When AlMe3 adsorbed on fluorinated monoclinic HfO2(-111), with 18.3 F per nm² (coverage 0.76 per nm², reacted: split into AlCH3 (on F) and C2H6 (unbound), 2 Al-C bonds opened and 1 C-C bond formed) is calculated with r²SCAN+rVV10 (remark: not checked against measurements; counts from the monomer, though the vapour can be largely dimers; the surface is metastable, as it has a lower form; other products may be lower), the reactive adsorption energy from the gas (negative if exothermic) is -1.42 eV. We ran rev-vdW-DF2//r²SCAN+rVV10 on SiBr4 adsorbed on the clean, buckled-dimer Si(100)-p(2×2) surface (coverage 0.85 per nm², reacted: split into SiBr3 (on Si) and Br (on Si), 1 Br-Si bond opened) (remark: the same calculation in r2SCAN+rVV10 missed its lab check; other products may be lower) and found that its reactive adsorption energy from the gas (negative if exothermic) is -2.73 eV. We ran rev-vdW-DF2//r²SCAN+rVV10 on 1,3-dimethylimidazol-2-ylidene adsorbed on Si0.5Ge0.5(100)-(2×1), with one H on each dimer atom (coverage 0.82 per nm², reacted: C5H9N2 (with H from the surface, unbound)) (remark: not checked against measurements; one random arrangement of the alloy; other products may be lower) and found that its reactive adsorption energy from the gas (negative if exothermic) is -1.22 eV. When atomic H adsorbed on Ge(100)-(2×1), with one H on each dimer atom (coverage 0.78 per nm², reacted: H2 (with H from the surface, unbound)) is calculated with ωB97M-V//r²SCAN+rVV10 (remark: not checked against measurements; other products may be lower), the reactive adsorption energy from the gas (negative if exothermic) is -1.42 eV. When atomic H adsorbed on α-cristobalite SiO2(101) with 4.9 OCH3 per nm² (coverage 0.61 per nm², reacted: CH4 (with CH3 from the surface, unbound)) is calculated with r²SCAN+rVV10 (remark: not checked against measurements; other products may be lower), the reactive adsorption energy from the gas (negative if exothermic) is -1.78 eV. When NH3 adsorbed on chlorinated α-Al2O3(0001), with 5.1 terminal Cl and 5.1 bridging OH per nm² (coverage 0.73 per nm², reacted: NH4 (with H from the surface, unbound)) is calculated with rev-vdW-DF2//r²SCAN+rVV10 (remark: not checked against measurements; other products may be lower), the reactive adsorption energy from the gas (negative if exothermic) is -1.64 eV. When H2S on the bare AlN(10-10) surface (coverage 1.08 per nm², reacted: split into SH (on Al) and H (on N), 1 S-H bond opened) is calculated with RPBE-D3//r²SCAN+rVV10 (remark: not checked against measurements), the reactive adsorption energy from the gas (negative if exothermic) is -2.76 eV. We ran r²SCAN+rVV10 on B2H6 adsorbed on bare Ru(0001) (coverage 0.99 per nm², reacted: split into B2H5 (on Ru) and H (on Ru), 2 B-H bonds opened) (remark: this method missed its lab check) and found that its reactive adsorption energy from the gas (negative if exothermic) is -3.62 eV. When MoO2Cl2 on W(110) with one threefold-hollow O per two surface W atoms in a (2×1) arrangement (coverage 0.88 per nm², reacted: split into MoO2Cl (on W) and Cl (on W), 1 Mo-Cl bond opened) is calculated with rev-vdW-DF2 (remark: not checked against measurements; other products may be lower), the reactive adsorption energy from the gas (negative if exothermic) is -2.33 eV. We ran r²SCAN+rVV10 on SiF2 on a β-Si3N4(0001) substrate with NH2 and NH areal densities of 6.0 and 6.0 nm⁻², respectively (coverage 0.67 per nm², reacted: SiNH2F2 (with NH2 from the surface, on Si)) (remark: not checked against measurements; other products may be lower) and found that its reactive adsorption energy from the gas (negative if exothermic) is -1.96 eV. When Ti(NMe2)4 adsorbed on bare anatase TiO2(101) (coverage 0.52 per nm², reacted: split into TiC6H18N3 (on O and Ti) and C2H6N (on Ti), 1 Ti-N bond opened) is calculated with r²SCAN+rVV10 (remark: not checked against measurements; other products may be lower), the reactive adsorption energy from the gas (negative if exothermic) is -2.43 eV. We ran r²SCAN+rVV10 on TiCl4 adsorbed on hydroxylated monoclinic ZrO2(001), with 7.5 bridging OH per nm² (coverage 0.93 per nm², reacted: split into TiCl3 (on O and Zr) and Cl (on Zr), 1 Ti-Cl bond opened) (remark: not checked against measurements; other products may be lower) and found that its reactive adsorption energy from the gas (negative if exothermic) is -2.17 eV. When SiH2(NHtBu)2 adsorbed on bare Mo(110) (coverage 0.65 per nm², reacted: split into SiC8H21N2 (on Mo) and H (on Mo), 1 Si-H bond opened) is calculated with r²SCAN+rVV10 (remark: this method missed its lab check; other products may be lower), the reactive adsorption energy from the gas (negative if exothermic) is -4.02 eV. When SiCl4 on the bare InP(110) surface (coverage 0.68 per nm², reacted: split into SiCl3 (on P) and Cl (on In), 1 Si-Cl bond opened) is calculated with r²SCAN+rVV10 (remark: this method missed its lab check; other products may be lower), the reactive adsorption energy from the gas (negative if exothermic) is -1.49 eV. We ran vdW-DF2 on SiH3(NMe2) adsorbed on bare Rh(111) (coverage 1.01 per nm², reacted: split into SiC2H6N (on Rh) and 3 × H (on Rh), 3 Si-H bonds opened) (remark: the same calculation in r2SCAN+rVV10 missed its lab check) and found that its reactive adsorption energy from the gas (negative if exothermic) is -2.40 eV.